Calculated properties

| Compound | Symmetry | Case | Method | Remark | Result | lab value |
|---|---|---|---|---|---|---|
| intermetallic TaNi<sub>4</sub>Pb | P4/nmm | (001) slab, no spin | DFT-r2SCAN | - | surface energy 0.18 J/m2 | - |
| NaYP2S6 | P-1 | - | DFT-r2SCAN | - | shear modulus 17 GPa; Young's modulus 42 GPa | - |
| NdThB<sub>2</sub>CN<sub>3</sub> | R32 | - | DFT-r2SCAN | - | density 7.33 g/cm³; energy above competing phases 72 meV/atom | - |
| CaNi5 | P6/mmm | elements: metals | DFT-r2SCAN | another defect is cheaper | energy of the cheapest swap of two unlike atoms 3.56 eV | - |
| InBrCl<sub>2</sub> | P4<sub>2</sub>/mnm | - | r²SCAN+rVV10 | - | electrons' distance to the next band at their edge 0.55 eV; holes' least distance to the next band, among the states near their edge 0.12 eV; hole mass in the lightest direction 1.46 mₑ; hole mass in the heaviest direction 2.20 mₑ; distance from the holes' edge to the other spin's 0.00 eV; holes' distance to the next band at their edge 0.26 eV | - |
| calcium indium antimonide (Ca<sub>5</sub>In<sub>2</sub>Sb<sub>6</sub>) | Pbam | - | r²SCAN+rVV10 | - | density 4.91 g/cm³; energy above competing phases -22 meV/atom; cohesive energy 3.48 eV/atom | density = 4.9 g/cm³ (orthorhombic, calculated density) |
| aluminum carbide (Al<sub>6</sub>C<sub>5</sub>) | P-3m1 | - | DFT-r2SCAN | - | density 2.99 g/cm³; energy above competing phases 191 meV/atom; cohesive energy 5.44 eV/atom | - |
| YZn2 | P6/mmm | - | DFT-r2SCAN | - | density 6.09 g/cm³; energy above competing phases 10 meV/atom; cohesive energy 2.80 eV/atom; states at Fermi level 0.55 per eV per atom | - |
| GeMoO5 | P4/n | - | r²SCAN+U+rVV10 | - | bulk modulus 55 GPa | - |
| lead aluminum oxide (PbAl<sub>2</sub>O<sub>4</sub>) | Cm | - | DFT-r2SCAN | - | shear modulus 40 GPa; Young's modulus 105 GPa | - |
| zirconium aluminum carbide (ZrAl<sub>8</sub>C<sub>7</sub>) | R-3m | neutral aluminum vacancy, Al-rich | DFT-r2SCAN | - | defect formation energy 4.50 eV | - |
| radium tin oxide (RaSn<sub>2</sub>O<sub>5</sub>) | C2/c | (001) slab | DFT-r2SCAN | - | semilocal electron affinity 0.82 eV; semilocal ionisation energy 3.85 eV | - |
| calcium silver nitride (CaAgN) | I4/mmm | - | r²SCANh | - | energy of formation -0.44 eV/atom | - |
| γ-P<sub>3</sub>N<sub>5</sub> | - | - | DD-r²SCANH | - | excess of the least direct gap over the band gap by DD-r2SCANH 0.68 eV | - |
| intermetallic TbPtSn | P-62m | - | DFT-PBEsol | - | shear modulus 59 GPa; Young's modulus 154 GPa | - |
| zuktamrurite (FeP<sub>2</sub>) | - | - | DFT-HSE06 | - | computed least direct gap 2.05 eV | - |
| Mg<sub>2</sub>Ni<sub>2</sub>Ir<sub>11</sub>Cu<sub>3</sub>Zn<sub>2</sub> | Pmm2 | - | DFT-r2SCAN | the magnetic order is undecided | largest atomic moment 0.45 μB; magnetisation 0.04 T; size of the spin polarisation at Fermi level 12 %; lead of parallel spins over the best other order 0.0 meV per magnetic atom | - |
| BiNi<sub>2</sub>O<sub>2</sub>(PO<sub>4</sub>) | Cmcm | - | r²SCAN+U | - | largest atomic moment 1.69 μB; magnetisation 0.00 T; lead of parallel spins over the best other order -12 meV per magnetic atom | - |
| NaSr<sub>6</sub>Ni<sub>8</sub>Ir<sub>2</sub>Zn<sub>3</sub>Si<sub>2</sub> | P2<sub>1</sub>/m | - | r²SCAN+rVV10 | - | energy of formation -0.27 eV/atom | - |
| CsRb<sub>3</sub>InHf<sub>2</sub>ZrSbO<sub>12</sub> | P3m1 | - | DFT-PBEsol | - | net moment 0.00 μB/atom | - |
| ordered BeSe<sub>0.25</sub>S<sub>0.75</sub> | Pmn2<sub>1</sub> | - | DFT-r2SCAN | - | density 2.90 g/cm³; energy above competing phases 15 meV/atom; cohesive energy 4.46 eV/atom | - |
| Al₂Zn₄AgLiO₈ (001) surface | P2₁/c | - | DFT-r2SCAN | - | ionization energy 5.76 eV | - |
| Cs<sub>8</sub>Hf<sub>2</sub>Zr<sub>2</sub>Ti<sub>11</sub>GeO<sub>35</sub>Te | P1 | - | DFT-r2SCAN | - | volume 18.4 Å³/atom | - |
| CuBe3AlO5 | R3m | - | DFT-r2SCAN | - | energy of formation -2.69 eV/atom | - |
| intermetallic Y<sub>2</sub>Ni<sub>2</sub>Cd | P4/mbm | - | DFT-PBEsol | - | density 7.07 g/cm³; energy above competing phases 15 meV/atom; states at Fermi level 0.71 per eV per atom | - |
| L12 Cu<sub>3</sub>Au | Pm-3m | (110) slab | DFT-r2SCAN | - | surface energy 1.54 J/m2 | - |
| CaTh4N4 | I4/m | - | DFT-r2SCAN | - | computed band gap 0.00 eV | - |
| intermetallic K<sub>2</sub>MgSn | P2<sub>1</sub>/m | (001) slab | DFT-r2SCAN | - | surface energy 0.21 J/m2 | - |
| intermetallic NiCu<sub>3</sub> | Pm-3m | (111) slab | RPBE | - | adsorption energy of H by RPBE -0.32 eV | - |
| NiAs-type MgSe | P6<sub>3</sub>/mmc | - | DFT-HSE06 | - | computed least direct gap 3.38 eV; computed band gap with spin-orbit coupling 3.21 eV | MgSe (zinc blende, F-43m): band gap = 4.05 eV (300 K) |
| hcp Mg | P6<sub>3</sub>/mmc | - | DFT-PBEsol | - | net moment 0.00 μB/atom | - |
| RuPt2Sb2As2Te2 | Pbca | neutral Sb vacancy, Sb-rich | r²SCAN+rVV10 | - | defect formation energy 3.41 eV | - |